Simulation summary

Ga2SeTe2 [Imm2], under biaxial strain of +2% in the (001) plane by DFT-PBEsol → frequency of the lowest Γ-point optical mode (negative values denote imaginary frequencies) 44.45 cm⁻¹
silicon phosphide (SiP) [R-3m], external pressure of 3 GPa by DFT (LDA) → frequency of the lowest Γ-point optical mode (negative values denote imaginary frequencies) 99.64 cm⁻¹
Al2As2InSb [Pm] by DFT (r2SCAN) → frequency of the lowest Γ-point optical mode (negative values denote imaginary frequencies) 32.61 cm⁻¹
GaAl2BN4 [I-42m] by DFT (r2SCAN) → frequency of the lowest Γ-point optical mode (negative values denote imaginary frequencies) 272.5 cm⁻¹, average lattice thermal conductivity at 300 K 77.95 W m-1 K-1, κ_ph(300 K) perpendicular to the c axis 82.57 W m-1 K-1, phonon thermal conductivity along the c-axis at 300 K 68.70 W m-1 K-1, average κ_L at 300 K (isotopically pure) 81.68 W m-1 K-1
Ag2Ga2SSe3 [C2] by N12 → frequency of the lowest Γ-point optical mode (negative values denote imaginary frequencies) 30.83 cm⁻¹
Ba2LaO6Zr [C2/m], uniaxial [010] strain of -0.8% by MACE-MPA-0 (machine-learned potential) → frequency of the lowest Γ-point optical mode (negative values denote imaginary frequencies) 47.42 cm⁻¹
cubic MnZrF6 [Fm-3m], +0.5% biaxial strain in the (001) plane by PBE0 → frequency of the lowest Γ-point optical mode (negative values denote imaginary frequencies) 37.91 cm⁻¹
HfLiPbRh [F-43m] by DFT (LDA) → frequency of the lowest Γ-point optical mode (negative values denote imaginary frequencies) 133.3 cm⁻¹
Nb2MoRu [Fm-3m] by hybrid DFT (HSE06) → frequency of the lowest Γ-point optical mode (negative values denote imaginary frequencies) 200.9 cm⁻¹
SrBi2HfO6 [R3], at 3 GPa by DFT (r2SCAN) → frequency of the lowest Γ-point optical mode (negative values denote imaginary frequencies) 76.30 cm⁻¹
ordered Ba0.25Sr0.5Ca0.25Se [P2/m] by PET-OMAD-S+D3(BJ) (machine-learned potential) → frequency of the lowest Γ-point optical mode (negative values denote imaginary frequencies) 60.76 cm⁻¹
Ba3O9SrTa2 [P-3m1], under biaxial strain of -2% in the (0001) plane by DFT-PBEsol → frequency of the lowest Γ-point optical mode (negative values denote imaginary frequencies) -101.2 cm⁻¹, one-third of the trace of the high-frequency dielectric tensor 4.419, n_∞ (orientational average) 2.102, refractive index difference n_e − n_o -0.080